oxygen vacancy with incorporated hydrogen near the interface between amorphous Al2O3 and the amorphous InGaZn4O7 beneath it (within non-crystalline InGaZn4O7, 0.2 Å from interface no. 2) was studied in DFT (r2SCAN) (remark: one site in one model; one charge is only metastable; the passivant doesn't stay bonded at the defect; includes a wider rearrangement of the stack; the same calculation in HSE06 missed its lab check), where its transition level above valence band of amorphous InGaZn4O7 (+3/+1) equals 1.61 eV.
Within hybrid DFT (HSE06), near-interface oxygen vacancy in a-HfO2/a-InGaZn4O7 (interface 1, depth 0.2 Å into a-HfO2, CN(Hf) = 2, CN(Zn) = 1) (remark: one site in one model; one charge is only metastable; includes a wider rearrangement of the stack; not converged with the cell's size; this method missed its lab check) is found to have a transition level above valence band of amorphous InGaZn4O7 (+1/0) of 3.78 eV, a transition level below conduction band of amorphous InGaZn4O7 (+1/0) of -1.31 eV, a transition level above valence band of amorphous HfO2 (+1/0) of 3.49 eV and a transition level below conduction band of amorphous HfO2 (+1/0) of 2.06 eV.